Formula & Space group & experiment & Theory & Result \\
\hline
CsI$_2$LuO$_{12}$Pr$_2$ & R-3 & - & r²SCAN0 & mass density 5.37 g cm⁻³; energy relative to competing phases 45 meV atom⁻¹ \\
Ac4Si3 & I-43d & - & r2SCAN meta-GGA & mass density 7.11 g cm⁻³; E$_{coh}$ per atom 4.67 eV/atom; DOS at the Fermi level 0.014 per eV per atom \\
NNb$_2$ & Pbcn & NNb2 (phase not stated): density = 8.31 g/cm³ (X-ray) & r2SCAN meta-GGA & mass density 8.21 g cm⁻³; energy relative to competing phases 7 meV atom⁻¹; E$_{coh}$ per atom 6.93 eV/atom; DOS at the Fermi level 0.45 per eV per atom \\
PbSe4 & P212121 & - & r²SCAN+rVV10 & mass density 6.14 g cm⁻³; energy relative to competing phases 28 meV atom⁻¹; E$_{coh}$ per atom 3.02 eV/atom \\
alpha-Fe$_2$O$_3$ & - & density = 5.2 g/cm³ (hematite, 298 K) & r²SCAN+U & mass density 5.23 g cm⁻³; energy relative to competing phases -110 meV atom⁻¹ \\
KNaGa2Bi2Sb6 & Pmn21 & - & r²SCAN+rVV10 & mass density 5.87 g cm⁻³; energy relative to competing phases 8 meV atom⁻¹; E$_{coh}$ per atom 2.75 eV/atom \\
CaGa2O4 & Fd-3m & - & r2SCAN meta-GGA & mass density 4.93 g cm⁻³; energy relative to competing phases 93 meV atom⁻¹; E$_{coh}$ per atom 5.10 eV/atom \\
AsGeLiO$_5$ & C2/m & - & r2SCAN meta-GGA & mass density 4.55 g cm⁻³; energy relative to competing phases 116 meV atom⁻¹; E$_{coh}$ per atom 4.45 eV/atom \\
BiNiY & P4$_2$/mmc & - & r2SCAN meta-GGA & mass density 8.74 g cm⁻³; E$_{coh}$ per atom 4.34 eV/atom; DOS at the Fermi level 0.14 per eV per atom \\
SeTe$_3$Y & P4/nmm & - & vdW-DF3-opt2 & mass density 6.30 g cm⁻³; energy relative to competing phases 49 meV atom⁻¹; DOS at the Fermi level 0.33 per eV per atom \\
Al$_2$Ni$_3$Zn & P4/mmm & - & r2SCAN meta-GGA & mass density 7.00 g cm⁻³; energy relative to competing phases 0 meV atom⁻¹; E$_{coh}$ per atom 4.31 eV/atom; DOS at the Fermi level 0.45 per eV per atom \\
AuCuSiTe$_3$ & Cc & - & r2SCAN meta-GGA & mass density 6.72 g cm⁻³; energy relative to competing phases 67 meV atom⁻¹; E$_{coh}$ per atom 3.19 eV/atom \\